First-principles data

With a collision-limit estimate on ωB97M-V//PBE0-D3(BJ), we obtain for the gas-phase reaction BCl2(NiPr2) → BCl2 + NiPr2 (remark: not checked against measurements) a log10 of an upper bound on the high-pressure rate constant in s⁻¹ (200 °C) of -36.3, a log10 of an upper bound on the high-pressure rate constant in s⁻¹ (300 °C) of -26.4 and a log10 of an upper bound on the high-pressure rate constant in s⁻¹ (400 °C) of -19.5.

With HISS, we obtain for V_O in amorphous In-Zn-O (In:Zn = 1:2 at. ratio) (EF = E_CBM, μ = ½E(O2)) (remark: a learned potential made the glass; not checked against measurements) a standard deviation over sites of the formation energy (charge +2) of 0.72 eV.